Hf1 Nb1 Se2 Te2 in C2/m by vdW-DF-cx => density of electronic states g(E) within roughly 0.2 eV on either side of the Fermi level 0.503 states/eV per atom
MoCrPt6 in P4/mmm, +2% biaxial strain in the (100) plane by MACE-MPA-0 (machine-learned potential) => E<sub>strain</sub> 11.92 meV per atom, half-trace of the in-plane stress tensor (compression negative) 5.880 GPa